1. Sc6Ir2O (P21/c): r²SCAN elongation ratio of the Wulff shape 1.05, Wulff shape flatness 1.019, surface area fraction of the dominant form on the equilibrium crystal shape 17 %, weighted surface energy of the Wulff shape 1.43 J/m2, energy of formation for a particle 5 nanometres in size -1.087 eV per atom, Wadell sphericity of the Wulff polyhedron 0.96
2. Sr2Ag6In (P-3m1): r²SCAN net spin moment 0.0 Bohr magnetons per atom
3. ScAlN2 (Pmc21), start: r²SCAN: G0W0@r2SCAN smallest direct quasiparticle gap from G0W0 on top of r2SCAN 4.56 eV, Eg,dir − Eg (G0W0 on r2SCAN) 0.03 eV
4. MoPt2-type VNi2: r²SCAN net spin moment 0.0 Bohr magnetons per atom
5. Al4CO4 (Cmc21): r²SCAN self-trapped hole (STH) level above Ev 1.87 eV, self-trapping energy for holes 0.845 eV
6. NaTaO3 (Pnma), (001) surface: r²SCAN (remark: perhaps lowered by a distortion) surface energy per unit area 0.5 J/m2
7. Ca2Pd2Si (Fdd2): LDA E_form -0.9 eV per atom
8. FeCo4Al (C2/m): r²SCAN E_form -0.2 eV per atom
9. ZnBeSi2N4 (I-4): r²SCAN volumetric mass density 4.18 g/cc, energy above the convex hull of competing phases 51 meV atom⁻¹, cohesive energy Ec 5.35 eV per atom
10. Nb5Si3 (P63/mcm), interstitial H atom: r²SCAN binding energy of a single interstitial H atom 0.74 eV, partial atomic volume of a single added H atom -0.3 Å^3, total magnetic moment of the cell with one extra H atom relative to the pristine cell 0.00 μ_B
11. Na3SrMnN3 (R-3): r²SCAN bulk modulus K 60 GPa
12. TiGeO3 (R-3): HSE06 theoretical lowest direct bandgap 2.50 eV
13. ScTi9N9 (P-1), neutral missing N atom, N-rich: r²SCAN ΔEf 3.3 eV
14. CaLaCu4 (Immm): r²SCAN modulus of elasticity in shear 18 GPa, Young's modulus 49 GPa
15. triclinic WO3 (P-1), (001) surface: r²SCAN ΔE_ads(H2O) at a metal/metalloid cation site -0.99 eV, ΔE_ads(CO) at a metal/metalloid cation site -0.42 eV, cation-site adsorption energy of CO relative to that of H2O 0.57 eV
16. Ba4In2Te2Se5 (P4/mbm), substitutional Rb impurity at the Ba site: r2SCAN+rVV10, against HSE06's band edges acceptor level above the VBM 0.47 eV, ionization energy of the deepest defect level, measured from the nearer band edge 0.47 eV
17. Cd3BeSe4 (I-42m), (110)-oriented surface: r²SCAN surface energy per unit area 0.4 J/m2
18. Mg32MnPt16Sn15 (Fmm2): PBEsol E_form -0.6 eV per atom
19. TiNbIr2 (P4/mmm), (102)-oriented surface: r²SCAN surface energy per unit area 2.2 J/m2
20. Ga15HfSe40 (P1): r2SCAN+rVV10 volume 25 Å³ per atom
21. Ca3Zr2O7 (Cmcm): HSE06 theoretical energy band gap 5.0 eV
22. Hf3MoCu2 (Cmmm): r²SCAN net spin moment 0.0 Bohr magnetons per atom
23. BaMg15Cd8Te8Se16 (P1): HSEsol theoretical energy band gap 2.6 eV
24. Bi3Cu4InW8O32 (P-1): r²SCAN volume 13 Å³ per atom